DFT results

We ran DFT (PBEsol) on Ta2BeCo3 [No. 166] (at the lattice parameters of Ta2BeNb3) and found that its net magnetic moment is 0.8 μB per atom.
We ran DFT-LDA on La4SeO [No. 8] (remark: doubtful: it includes the strain energy of another functional's geometry) and found that its formation energy is -1.4 eV per atom.
We ran B1WC on RbKAg2Te2 [No. 164] and found that its computed band gap is 1.4 eV.
We ran TM on Mg2Si [P63/mmc] and found that its density of states within about 0.2 eV of the Fermi level is 0.369 states/eV per atom.
We ran SevenNet-l3i5 (machine-learned potential) on MgAg2SnS4 [No. 111] (remark: without LO-TO splitting) and found that its highest zone-center phonon frequency is 313 cm⁻¹.
When GaAl5P5As [No. 8] (+1% (001) biaxial strain) is calculated with DFT (PBEsol), the static dielectric constant is 11.
When PbTi2SnO6 [Amm2] (+2.4% biaxial strain in the (001) plane) is calculated with DFT (PBEsol) (remark: doubtful), the static dielectric constant is 71.
When VS2 [No. 160] (-3.6% [1-100] uniaxial strain) is calculated with DFT-LDA, the computed band gap is 0.0 eV.
We ran DFT (PBEsol) on ZnCuP2O7 [No. 1] and found that its net magnetic moment is 0.1 μB per atom.
When Ca2Ti2SnSiO10 [C2] is calculated with DFT (PBEsol), the volume is 12 Å³ per atom.
We ran r2SCAN+D3(BJ) on Bi3SbS3Te3 [No. 6] (-1.6% [010] uniaxial strain) and found that its volume is 30 Å³ per atom.
We ran DFT (PBEsol) on CoIn2 [P4/mmm] and found that its formation energy is 0.0 eV per atom.
We ran SevenNet-l3i5+D3(BJ) (machine-learned potential) on LaAuSO2 [P21] and found that its formation energy is -1.5 eV per atom.
When Ag2PbSnCl6 [No. 146] is calculated with r2SCAN+SOC, the computed smallest direct gap is 2.723 eV.
We ran r2SCAN+rVV10+SOC on W3Ta [Pmm2] (remark: doubtful) and found that its density of states within about 0.2 eV of the Fermi level is 0.676 states/eV per atom.
We ran rVV10 on SnPt3Se8 [No. 12] and found that its formation energy is -0.3 eV per atom.